MgCdTe2 (C2/m), (010) surface, 10.5 Å film
functional: LDA
computed E$_{gap}$: 0.00 eV

trigonal Pt$_{7}$Zn$_{2}$ (P$\bar{3}$1m)
functional: HSE06
computed E$_{gap}$: 0.00 eV

(10$\bar{1}$0)-oriented rhombohedral ordered W$_{0.625}$Mo$_{0.375}$ surface (R32), film thickness 8.2 Å
functional: optB88-vdW
computed E$_{gap}$: 0.00 eV

MgIn2Te4 (Ama2)
functional: r2SCAN
computed E$_{gap}$: 0.92 eV

(110)-oriented monoclinic TaNb$_{2}$W$_{8}$ surface (C2/m), film thickness 9.3 Å
functional: HSE06
computed E$_{gap}$: 0.00 eV

monoclinic TaSnS$_{4}$ (P2$_{1}$/m), ultrathin sheet, N = 2 layers
functional: HSE06+D3(BJ)
computed E$_{gap}$: 0.00 eV

rhombohedral Ga$_{3}$B$_{2}$NP$_{4}$ (R3m)
functional: optPBE-vdW
computed E$_{gap}$: 0.00 eV

Rb3CoH6 (Fm-3m)
functional: LDA
computed E$_{gap}$: 1.69 eV

Ti4AuZnC2 (P-6m2), (11-20) surface, 6.1 Å film
functional: HISS
computed E$_{gap}$: 0.00 eV

tetragonal Li$_{4}$Sr$_{4}$BiSb$_{3}$ (I4mm)
functional: PBEsol
computed E$_{gap}$: 0.62 eV

CuBiO$_{3}$, film, in (100) orientation,, thickness ≈ 10 Å, indices referred to the ordered cell, As substituted for the outermost Bi
functional: HSE06
remark: doubtful: the gap is so narrow that the bands may be crossed or inverted
computed E$_{gap}$: 0.14 eV

Ca2Au2Al, (100) film, about 15 Å thick (on the ordered crystal's own axes)
functional: PBEsol
computed E$_{gap}$: 0.00 eV

RuPtNi2Al4 (P4mm), (110) surface, 4.2 Å film
functional: HSE06
computed E$_{gap}$: 0.00 eV

RhAl2 (I4/mmm)
functional: PBEsol
remark: doubtful: it relaxed to a cell whose proportions differ from the given one's by over 8%
computed E$_{gap}$: 0.00 eV

(101)-oriented tetragonal Nb$_{2}$Si surface (I4/mcm), film thickness 3.9 Å
functional: LDA
computed E$_{gap}$: 0.00 eV

(010)-oriented orthorhombic NbCo surface (Pnma), film thickness 5.9 Å
functional: HSE06
computed E$_{gap}$: 0.00 eV